## trigonal Ti7La4Pb4O24 (P3)
r2SCANh, of the electrons alone, at long wavelengths results
real part of the refractive index: 2.441
birefringence: 0.129

## triclinic AgCa2O3 (P-1)
r2SCAN, of the electrons alone, at long wavelengths results
real part of the refractive index: 3.319
birefringence: 2.925

## trigonal OsTiYO6 (P312)
HSE06, of the electrons alone, at long wavelengths results
real part of the refractive index: 2.222
birefringence: 0.335

## orthorhombic Ta2Lu3NaCs4O12 (P2_12_12)
r2SCANh, of the electrons alone, at long wavelengths results
real part of the refractive index: 1.822
birefringence: 0.100

## calcite-type AlBO3
r2SCAN, of the electrons alone, at long wavelengths results
real part of the refractive index: 1.743
birefringence: 0.073

## triclinic Nb2TiZrO6N2 (P-1)
r2SCAN, of the electrons alone, at long wavelengths results
real part of the refractive index: 2.710
birefringence: 0.179

## La2CdZnTi2O9 (P21/c)
HSE06, of the electrons alone, at long wavelengths results
real part of the refractive index: 2.214
birefringence: 0.021

## GeSiAs2 (Pm)
r2SCAN, of the electrons alone, at long wavelengths results
real part of the refractive index: 2.254
birefringence: 0.491

## triclinic Hf4Cr3Ag2Si3O24 (P1)
r2SCAN, of the electrons alone, at long wavelengths results
real part of the refractive index: 1.960
birefringence: 0.070

## rhombohedral BaSrSiO3CN2 (R3c)
PBE0, of the electrons alone, at long wavelengths results
real part of the refractive index: 1.652
birefringence: 0.186

## monoclinic Gd2O3 (C2/m)
HSE06, on the structure from r2SCAN, of the electrons alone, at long wavelengths results
real part of the refractive index: 2.014
birefringence: 0.039
measured: refractive index = 2.04 (B, at 589 nm)

## La2CuSbSe4S (Pnma)
r2SCAN, of the electrons alone, at long wavelengths results
real part of the refractive index: 3.639
birefringence: 0.323

## monoclinic ZrCuNa2O4 (C2/m)
HSE06, on the structure from r2SCAN+U, of the electrons alone, at long wavelengths results
real part of the refractive index: 1.919
birefringence: 0.376

## MgGa11Nb3O24 (Cm)
r2SCAN, of the electrons alone, at long wavelengths results
real part of the refractive index: 2.070
birefringence: 0.342

## monoclinic MoVCuO6 (C2)
PBEsol+U, of the electrons alone, at long wavelengths results
real part of the refractive index: 3.234
birefringence: 0.812

## RbLuZnF6 (Pnma)
PBE0, of the electrons alone, at long wavelengths results
real part of the refractive index: 1.437
birefringence: 0.006